Formula & Case & Method & Remark & min. E$_{seg}$, E(most stable segregation site) − E(most stable site in bulk Ru) [eV] \\
\hline
Al at the (20$\bar{2}$1)[1$\bar{2}$10] symmetric tilt boundary in hexagonal close-packed Ru & segregant areal density 1.39 nm^-2 & r2SCAN & this method missed its lab check & -0.61 \\